Calculations on a (001)-cut slab of ScP (scandium monophosphide) (about 11 Å thick) with DFT (PBE) yield a density of states within about 0.2 eV of the Fermi level of 0.134 states/eV per atom.
With DFT (PBEsol), we obtain for the (110) surface of YHg (Pm-3m) (13.0 Å film) (remark: doubtful) a density of states within about 0.2 eV of the Fermi level of 1.000 states/eV per atom.
Calculations on NiPtGe₂ (010) (P2₁/m) (7.2 Å film) with DFT (PBE) yield a density of states within about 0.2 eV of the Fermi level of 0.518 states/eV per atom.
With DFT (LDA), we obtain for NbAlN₂ (112̄0) (R3̄m) (4.3 Å film) a density of states within about 0.2 eV of the Fermi level of 0.332 states/eV per atom.